{"compound": "O2* → 2 O* on O-precovered Ru(0001) (11.8 O/nm²)", "system": "slab cell with a surface area of 1.02 nm²", "method": "rev-vdW-DF2", "remark": "this method missed its lab check on clean surfaces' barriers; any barrier to entering the layer is left out", "apparent activation barrier, referenced to the gas-phase reactant [eV]": -0.91}
{"compound": "elementary step RhCl(PF3)2* → RhCl(PF3)* + PF3* on Rh(111) at an Cl precoverage of 6.4 nm⁻²", "system": "slab cell with a surface area of 1.57 nm²", "method": "rev-vdW-DF2", "remark": "this method missed its lab check on clean surfaces' barriers; the saddle has no imaginary mode on a rigid slab; any barrier to entering the layer is left out; the saddle is mainly another motion than the bond's breaking", "apparent activation barrier, referenced to the gas-phase reactant [eV]": -0.62}
{"compound": "the reaction HCOOH* → CHOH* + O* on Mo(110) precovered with 8.9 Cl per nm²", "system": "1.12 nm² cell", "method": "RPBE//rev-vdW-DF2", "remark": "the layer rearranges into a higher form than its reference, and a lower one may exist; any barrier to entering the layer is left out", "apparent activation barrier, referenced to the gas-phase reactant [eV]": 1.70}
{"compound": "H scission step BH2OC(CH3)(CHC(CH3)(O))* → BHOC(CH3)(CHC(CH3)(O))* + H* on the (111) facet of Cu", "method": "RPBE//rev-vdW-DF2", "apparent activation barrier, referenced to the gas-phase reactant [eV]": 1.83}
{"compound": "decomposition of chemisorbed or physisorbed SiCl4 to surface-bound SiCl3 and Cl on Co/Si-terminated CoSi(100)", "method": "RPBE//rev-vdW-DF2", "apparent activation barrier, referenced to the gas-phase reactant [eV]": 1.08}
{"compound": "the reaction Al(C2H5)2(EtCp)* → Al(C2H5)(EtCp)* + C2H5* on Al/Ni-terminated NiAl(110)", "method": "RPBE//rev-vdW-DF2", "remark": "the path may not begin at the reactant's pose", "apparent activation barrier, referenced to the gas-phase reactant [eV]": 0.74}
{"compound": "SiBr4_ads → SiBr3_ads + Br_ads on silicon-terminated tetragonal WSi2(112)", "method": "RPBE//rev-vdW-DF2", "apparent activation barrier, referenced to the gas-phase reactant [eV]": 0.67}
{"compound": "dissociation of SiH3N(C(CH3)(NCH3))(CH3)* into SiH2N(C(CH3)(NCH3))(CH3)* and H* on Si-terminated CoSi2(111)", "method": "RPBE//rev-vdW-DF2", "remark": "the saddle is mainly another motion than the bond's breaking", "apparent activation barrier, referenced to the gas-phase reactant [eV]": 0.84}
{"compound": "I loss from SiI2* to give SiI* and I* on Si-terminated C49-TiSi2(021) (a axis shortest, b axis longest)", "method": "RPBE//rev-vdW-DF2", "remark": "the saddle has no imaginary mode on a rigid slab", "apparent activation barrier, referenced to the gas-phase reactant [eV]": -1.29}
{"compound": "bond scission in SiCl4* yielding SiCl3* + Cl* on hexagonal MoSi2(10-11) terminated by Si atoms", "method": "RPBE//rev-vdW-DF2", "apparent activation barrier, referenced to the gas-phase reactant [eV]": 1.32}
{"compound": "the reaction RuO4* → RuO3* + O* on Al-terminated RuAl(100) precovered with 22.3 Ru per nm²", "system": "1.07 nm² cell", "method": "optB88-vdW//rev-vdW-DF2", "remark": "the same calculation in rev-vdW-DF2 missed its lab check on clean surfaces' barriers; the surface itself rearranges; the layer rearranges into a lower form than its reference; the layer is metastable", "apparent activation barrier, referenced to the gas-phase reactant [eV]": -7.40, "TS energy shift, covered minus clean surface, gas-referenced [eV]": 0.18}
{"compound": "loss of one Cl atom from adsorbed SiCl3I to the surface, forming SiCl2I* and Cl*, on Si-terminated Mo3Si(110)", "method": "rev-vdW-DF2", "remark": "this method missed its lab check; DFT didn't follow the whole path", "apparent activation barrier, referenced to the gas-phase reactant [eV]": -0.63}
{"compound": "AlH2Cl(ads) → AlHCl(ads) + H(ads) on the Ir(111) surface", "method": "rev-vdW-DF2", "remark": "this method missed its lab check", "apparent activation barrier, referenced to the gas-phase reactant [eV]": -3.98}
{"compound": "N,N'-dimethylacetamidinate (Me-amd) dissociation Al(Me-amd)I2* → AlI2* + Me-amd* on Al/Co-terminated CoAl(110)", "system": "Me-amd: N,N'-dimethylacetamidinate", "method": "RPBE//rev-vdW-DF2", "remark": "close to its periodic image, so may depend on the cell's size; only an estimate, as no saddle converged; further bonds break past the saddle", "apparent activation barrier, referenced to the gas-phase reactant [eV]": 1.54}
{"compound": "splitting of SiCl3CH3* into CH3* and SiCl3* on the TaSi2(10-12) surface with silicon as the outermost layer", "method": "RPBE//rev-vdW-DF2", "apparent activation barrier, referenced to the gas-phase reactant [eV]": 2.16}
{"compound": "*Al(CH3)3 decomposition to *Al(CH3)2 + *CH3 over the Al-terminated (001) facet of θ-phase CuAl2 with CH3 preadsorbed at 4.1 nm⁻²", "system": "slab cell with a surface area of 1.46 nm²", "method": "r²SCAN+rVV10//rev-vdW-DF2", "remark": "the same calculation in rev-vdW-DF2 missed its lab check on clean surfaces' barriers; the saddle has no imaginary mode on a rigid slab; the surface itself rearranges", "apparent activation barrier, referenced to the gas-phase reactant [eV]": -1.10, "TS energy shift, covered minus clean surface, gas-referenced [eV]": -0.06}